Computed values

According to r²SCAN+rVV10, a short-circuited VN(111)/Zn0.67Mg0.33O(0001)/VN(111) capacitor with a wurtzite film and V-terminated electrodes (8 cation planes thick, ordered alloy with zigzag chains of the rarer cation, rock-salt VN strained to fit the film, single domain, planes counted from the interface that the polarization points away from) (remark: not checked against measurements; an electrode reconstructed; an interface reacted) has an out-of-plane polar cation-anion offset in cation plane 7 of 0.71 Å and an out-of-plane polar cation-anion offset in cation plane 8 of -1.49 Å.
According to r²SCAN+rVV10, a short-circuited TiN(111)/Al0.86B0.14N(0001)/TiN(111) capacitor with a wurtzite film and N-terminated electrodes (8 cation planes thick, ordered alloy with zigzag chains of the rarer cation, rock-salt TiN strained to fit the film, single domain, planes counted from the interface that the polarization points away from) (remark: not checked against measurements; an electrode reconstructed; an interface reacted) has an out-of-plane polar cation-anion offset in cation plane 7 of 0.56 Å and an out-of-plane polar cation-anion offset in cation plane 8 of 0.59 Å.